[LDA] BiAlO3 in R-3, No. 148: calculated smallest direct gap = 3.316 eV